Calculated properties

DFT-r2SCAN gives YScS3 (space group Fddd) a total magnetic moment per atom of 0.00 μ_B/atom. DFT-r2SCAN predicts that Ba<sub>6</sub>NiZn<sub>3</sub> (space group C2/m) has a total magnetic moment per atom of 0.05 μ_B/atom. DFT-r2SCAN predicts that Sr2IrH5 (space group I4mm) has a total magnetic moment per atom of 0.00 μ_B/atom. DFT-r2SCAN predicts that W<sub>3</sub>P (space group I-42m) has a total magnetic moment per atom of 0.00 μ_B/atom. DFT-r2SCAN predicts that K<sub>2</sub>WTcO<sub>6</sub> (space group Fm-3m) has a total magnetic moment per atom of 0.00 μ_B/atom. DFT-HSE06 predicts that NaSmO<sub>2</sub> (space group C2/c) (remark: 4f moments left out) has a total magnetic moment per atom of 0.00 μ_B/atom. DFT-r2SCAN predicts that Ca2Ru2O7 (space group Fd-3m) has a total magnetic moment per atom of 0.00 μ_B/atom. DFT-r2SCAN gives La<sub>3</sub>Lu<sub>4</sub>YO<sub>12</sub> (space group Pm) a total magnetic moment per atom of 0.00 μ_B/atom. DFT-r2SCAN gives KNdRu<sub>4</sub>P<sub>4</sub> (space group C2/m) (remark: 4f moments left out) a total magnetic moment per atom of 0.00 μ_B/atom. r2SCAN+U gives Ra<sub>2</sub>MnCl<sub>6</sub> (space group P-3) a total magnetic moment per atom of 0.00 μ_B/atom. DFT-r2SCAN gives CoSb3 (space group Im-3) a total magnetic moment per atom of 0.00 μ_B/atom. DFT-r2SCAN gives Li<sub>2</sub>PdBi (space group F-43m) a total magnetic moment per atom of 0.00 μ_B/atom.